Si8CGe7 [Amm2], antimony at the germanium position (site 2 of 4), 14.3% Sb doping by r²SCAN -> density of electronic states g(E) within roughly 0.4 eV on either side of the Fermi level 0.144 states/eV per atom
HfReSi [P-62m] by BLYP -> density of electronic states g(E) within roughly 0.4 eV on either side of the Fermi level 0.294 states/eV per atom